Calculated properties

LAK on r2SCAN geometries run on amorphous GaZnO_x (Ga/Zn = 5/1), Ga atom (neighbours O at 1.80, 1.81 and 1.82 Å; H at 1.66 Å; nearest metal Ga at 3.06 Å; 1.66 Å from the defect) at an O vacancy holding one H (charge +1; as H on metal; the missing O was bonded to 3 Ga and 1 Zn; nearest metals Ga at 1.7 Å, Ga at 2.1 Å, Ga at 2.3 Å, Zn at 2.8 Å and Ga at 3.5 Å) (remark: such values missed their lab check; a learned potential made the glass) finished: ⁷¹Ga quadrupolar coupling constant C_Q = 14.9 MHz, electric-field-gradient (EFG) asymmetry η = 0.57
r2SCAN with semicore states run on amorphous Ga2O3, Ga atom (bonded to 4 O at 1.77 to 1.87 Å), defect-free, quenched sample 8 (remark: such values missed their lab check; a learned potential made the glass) finished: ⁷¹Ga quadrupolar coupling constant C_Q = 23.8 MHz
r2SCAN with semicore states run on amorphous InGaO_x (In/Ga = 1/5), Ga atom (bonded to 4 O at 1.80 to 1.94 Å) (the higher in coupling of 2 such), defect-free, quenched sample 5 (remark: such values missed their lab check; a learned potential made the glass) finished: ⁷¹Ga quadrupolar coupling constant C_Q = 24.5 MHz
LAK on r2SCAN geometries run on amorphous In-Ga-Zn oxide (In:Ga:Zn = 3:2:1), Ga atom (bonded to 4 O; to 5 O without the defect; 2.38 Å from the defect) at an O vacancy holding one H (charge +1; as H on metal; the missing O was bonded to 3 In and 1 Ga; nearest metals In at 2.1 Å, In at 2.3 Å, In at 2.3 Å, Ga at 2.4 Å and Ga at 3.7 Å) (remark: such values missed their lab check; a learned potential made the glass) finished: ⁷¹Ga quadrupolar coupling constant C_Q = 20.3 MHz
r2SCAN meta-GGA run on amorphous phase of In-Ga-Zn-O with 2:3:1 cation stoichiometry, Ga atom (bonded to 4 O; to 5 O without the defect; 3.02 Å from the defect) at an O vacancy (charge +2; the missing O was bonded to 2 Ga and 1 Zn; nearest metals Zn at 2.2 Å, In at 2.5 Å, Ga at 2.7 Å, Ga at 3.0 Å and Zn at 3.2 Å) (remark: such values missed their lab check; a learned potential made the glass) finished: ⁷¹Ga quadrupolar coupling constant C_Q = 17.7 MHz, electric-field-gradient (EFG) asymmetry η = 0.57
r2SCAN meta-GGA run on amorphous GaZnO_x (Ga/Zn = 2/1), Ga atom (bonded to 4 O; 2.90 Å from the defect) at interstitial H (charge +1; as a hydroxyl; nearest metals Zn at 2.3 Å, Ga at 2.4 Å, Ga at 2.9 Å, Zn at 3.0 Å and Ga at 3.1 Å) (remark: such values missed their lab check; a learned potential made the glass; includes a lasting rearrangement of the glass) finished: ⁷¹Ga quadrupolar coupling constant C_Q = 15.8 MHz, electric-field-gradient (EFG) asymmetry η = 0.64
LAK on r2SCAN geometries run on amorphous GaZnO_x (Ga/Zn = 1/1), Ga atom (bonded to 4 O; 3.66 Å from the defect) at interstitial H (charge -1; as a hydroxyl; nearest metals Zn at 2.4 Å, Ga at 2.4 Å, Zn at 2.4 Å, Zn at 2.6 Å and Ga at 3.2 Å) (remark: such values missed their lab check; a learned potential made the glass; metals trap two of the electrons; includes a lasting rearrangement of the glass) finished: ⁷¹Ga quadrupolar coupling constant C_Q = -5.2 MHz
r2SCAN meta-GGA run on amorphous InGaZnO4 of low density (5.24 g/cm³), Ga atom (bonded to 5 O; to 4 O without the defect; 2.45 Å from the defect) at interstitial H (charge +1; as a hydroxyl; nearest metals Ga at 2.4 Å, Ga at 2.6 Å, In at 2.8 Å, In at 3.1 Å and Zn at 3.3 Å) (remark: such values missed their lab check; a learned potential made the glass; includes a lasting rearrangement of the glass; the sign means little, as η is near 1) finished: ⁷¹Ga quadrupolar coupling constant C_Q = 15.5 MHz, electric-field-gradient (EFG) asymmetry η = 0.90
r2SCAN meta-GGA run on amorphous In-Ga oxide (In:Ga = 1:2), Ga atom (bonded to 4 O; 3.50 Å from the defect) (the lower in coupling of 2 such) at an O vacancy holding two H (charge +2; as one H on metal and a hydroxyl; the missing O was bonded to 2 In and 1 Ga; nearest metals Ga at 1.9 Å, In at 2.7 Å, Ga at 3.0 Å, Ga at 3.2 Å and In at 3.4 Å) (remark: such values missed their lab check; a learned potential made the glass) finished: ⁷¹Ga quadrupolar coupling constant C_Q = 17.3 MHz, electric-field-gradient (EFG) asymmetry η = 0.45
HSE06 on r2SCAN geometries run on amorphous In-Ga oxide (In:Ga = 2:1), Ga atom (bonded to 5 O; 3.36 Å from the defect) at an O vacancy holding one H (charge +1; as H on metal; the missing O was bonded to 2 In and 1 Ga; nearest metals Ga at 1.9 Å, In at 2.3 Å, In at 2.6 Å, In at 3.2 Å and In at 3.4 Å) (remark: such values missed their lab check; a learned potential made the glass) finished: ⁷¹Ga quadrupolar coupling constant C_Q = -13.0 MHz
r2SCAN with semicore states run on amorphous In-Ga-Zn oxide (In:Ga:Zn = 1:4:1), Ga atom (bonded to 4 O at 1.84 to 1.88 Å), defect-free, quenched sample 8 (remark: such values missed their lab check; a learned potential made the glass) finished: ⁷¹Ga quadrupolar coupling constant C_Q = 21.1 MHz
r2SCAN meta-GGA run on amorphous GaZnO_x (Ga/Zn = 1/5), Ga atom (with a share of the trapped electrons; neighbours O at 1.89, 1.91 and 1.92 Å; nearest metal Zn at 2.68 Å; 1.46 Å from the defect) at an O vacancy (charge 0; the missing O was bonded to 1 Ga and 2 Zn; nearest metals Ga at 1.5 Å, Zn at 1.5 Å, Zn at 1.8 Å, Ga at 3.1 Å and Zn at 3.2 Å) (remark: such values missed their lab check; a learned potential made the glass) finished: ⁷¹Ga quadrupolar coupling constant C_Q = -15.7 MHz, electric-field-gradient (EFG) asymmetry η = 0.53